First-principles data

Q: What does optB88-vdW//rev-vdW-DF2 give for the reaction Ru(hfac)2(CO)2* → Ru(hfac)(CO)2* + hfac* on Ru(0001) precovered with 0.6 hfac per nm² (1.59 nm² cell, hfac: hexafluoroacetylacetonate) (remark: the same calculation in rev-vdW-DF2 missed its lab check on clean surfaces' barriers; the clean surface was searched harder than the layer; DFT didn't follow the whole path; the clean surface's value is doubtful; it binds differently on the clean surface)?
A: The TS energy shift, covered minus clean surface, gas-referenced is -0.08 eV.

Q: What does r2SCAN+rVV10//rev-vdW-DF2 give for the bond-breaking step CH$_{3}$OH* → CH$_{3}$* + OH* on Ir(211) with a pre-adsorbed (Cp) layer of 1.6 nm⁻² (surface cell area 1.82 nm²) (remark: the same calculation in rev-vdW-DF2 missed its lab check on clean surfaces' barriers; the clean surface's cell may differ in width)?
A: The TS energy shift, covered minus clean surface, gas-referenced is 0.11 eV.

Task: estimate the r2SCAN+rVV10//rev-vdW-DF2 result for the elementary step MoO$_{2}$(acac)2(ads) → MoO(acac)2(ads) + O(ads) on Al-precovered Mo(321) (5.4 Al per nm²) (1.67 nm² cell, acac: acetylacetonate) (remark: the same calculation in rev-vdW-DF2 missed its lab check on clean surfaces' barriers; the clean surface was searched harder than the layer).
Answer: TS energy shift, covered minus clean surface, gas-referenced 1.75 eV

Task: estimate the r2SCAN+rVV10//rev-vdW-DF2 result for the reaction Rh(cod)(Cp)* + O* → Rh(cyclo[CCH2CH2CHCHCH2CH2CH])(Cp)* + OH* on Rh(211) precovered with 7.9 O per nm² (1.78 nm² cell, cod: 1,5-cyclooctadiene) (remark: the same calculation in rev-vdW-DF2 missed its lab check on clean surfaces' barriers; the barrier may be too high, as the path starts above the reactants' lowest state; the surface itself rearranges; the layer rearranges into a higher form than its reference, and a lower one may exist; the slab's lower magnetic state isn't used; the clean surface's cell may differ in width).
Answer: TS energy shift, covered minus clean surface, gas-referenced 3.83 eV

Q: What does r2SCAN+rVV10//rev-vdW-DF2 give for the SiH$_{2}$Cl–Cl bond-breaking step SiH$_{2}$Cl$_{2}$* → SiH$_{2}$Cl* + Cl* on Ni-terminated δ-Ni$_{2}$Si(100) (b < a < c) with 13.4 Si nm⁻² preadsorbed (surface cell area 1.05 nm²) (remark: the same calculation in rev-vdW-DF2 missed its lab check on clean surfaces' barriers; the surface itself rearranges; it binds differently on the clean surface)?
A: The TS energy shift, covered minus clean surface, gas-referenced is 1.40 eV.

Task: estimate the optB88-vdW//rev-vdW-DF2 result for the elementary step Si$_{2}$Cl$_{6}$* → SiCl$_{2}$SiCl$_{3}$* + Cl* on tetragonal MoSi$_{2}$(112) (Si termination) with C$_{6}$H$_{6}$ pre-adsorbed at 1.8 per nm² (surface cell area 1.65 nm²) (remark: the same calculation in rev-vdW-DF2 missed its lab check on clean surfaces' barriers; the clean surface's cell may differ in width; the clean surface's value is doubtful; it binds differently on the clean surface).
Answer: TS energy shift, covered minus clean surface, gas-referenced 0.10 eV

Q: What does optB88-vdW//rev-vdW-DF2 give for the reaction Ni(Me-amd)2* → Ni(CH3NC(CH3)NCH2)(Me-amd)* + H* on Al/Ni-terminated NiAl(110) precovered with 21.9 Ni per nm² (1.64 nm² cell, Me-amd: N,N'-dimethylacetamidinate) (remark: the same calculation in rev-vdW-DF2 missed its lab check on clean surfaces' barriers; the program warned about an electronic state; the clean surface was searched harder than the layer; it binds differently on the clean surface)?
A: The TS energy shift, covered minus clean surface, gas-referenced is -1.07 eV.